According to r2SCAN+rVV10, CuRhBa2 in R3m has a V/N of 35 Å³/atom. At the r²SCAN level, Y3CSb in P4/mbm shows a V/N of 23 Å³/atom.